{"formula": "Nb2NiRuSn2", "sg": "I-42d", "xc": "r2SCAN", "electron mass (in the ab plane) [m_e]": 0.65, "electron mass (along c) [m_e]": 1.4}
{"formula": "Y3NTe3", "sg": "P21/c, No. 14", "xc": "r2SCAN+rVV10", "electron mass (normal to the ab plane) [m_e]": 0.71, "electron mass (along a) [m_e]": 1.6, "electron mass (along b) [m_e]": 1.6}
{"formula": "Rb2Tl2ZnF6", "sg": "C2/m, No. 12", "xc": "r2SCAN", "electron mass (at 2° from the normal to the bc plane) [m_e]": 0.68, "electron mass (along b) [m_e]": 0.76, "electron mass (at 2° from c) [m_e]": 1.6}
{"formula": "cesium tetrafluoroaurate", "sg": "Immm, No. 71", "xc": "r2SCAN", "electron mass (along b) [m_e]": 1.3, "electron mass (along a) [m_e]": 44}
{"formula": "BaTi(PO4)2", "sg": "P-3m1, No. 164", "xc": "r2SCAN", "electron mass (in the ab plane) [m_e]": 1.1, "electron mass (along c) [m_e]": 20}
{"formula": "Li5MnN4", "sg": "Pmmn, No. 59", "xc": "r2SCAN", "electron mass (along c) [m_e]": 1.3, "electron mass (along b) [m_e]": 2.1, "electron mass (along a) [m_e]": 2.4}
{"formula": "YbFeTeO6", "sg": "P-31c, No. 163", "xc": "r2SCAN+U", "electron mass (in the ab plane) [m_e]": 13, "electron mass (along c) [m_e]": 8.7}
{"formula": "CsInBiH", "sg": "P3m1, No. 156", "xc": "r2SCAN+rVV10", "electron mass (in the ab plane) [m_e]": 0.031, "electron mass (along c) [m_e]": 0.61}
{"formula": "K2LaBiO4", "sg": "P2/m, No. 10", "xc": "r2SCAN", "electron mass (along b) [m_e]": 0.30, "electron mass (at 3° from [101]) [m_e]": 0.79, "electron mass (along [10−1]) [m_e]": 8.7}
{"formula": "SnH2I2", "sg": "C2/m, No. 12", "xc": "r2SCAN+rVV10", "electron mass (along b) [m_e]": 0.29, "electron mass (at 12° from [101]) [m_e]": 0.51, "electron mass (at 12° from [10−1]) [m_e]": 6.3}
{"formula": "Cs3LaTb2Te6", "sg": "C2/m, No. 12", "xc": "r2SCAN+rVV10", "electron mass (at 2° from the normal to the ab plane) [m_e]": 0.62, "electron mass (across that direction) [m_e]": 0.45}
{"formula": "AgVWO6", "sg": "P-31c, No. 163", "xc": "r2SCAN", "electron mass (in the ab plane) [m_e]": 1.7, "electron mass (along c) [m_e]": 16}
{"formula": "Na3NpS4", "sg": "P2/c, No. 13", "xc": "r2SCAN", "electron mass (along c) [m_e]": 3.1, "electron mass (along b) [m_e]": 20}
{"formula": "CaIrCl6", "sg": "C2/m, No. 12", "xc": "r2SCAN+rVV10", "electron mass (at 5° from a) [m_e]": 9.8, "electron mass (at 5° from the normal to the ab plane) [m_e]": 43, "electron mass (along b) [m_e]": 47}
{"formula": "PbPdUO6", "sg": "P-31c", "xc": "r2SCAN", "electron mass (in the ab plane) [m_e]": 2.2, "electron mass (along c) [m_e]": 5.5}
{"formula": "RbSrRuO3", "sg": "C2/m, No. 12", "xc": "r2SCAN", "electron mass (along b) [m_e]": 0.41, "electron mass (along c) [m_e]": 9.3}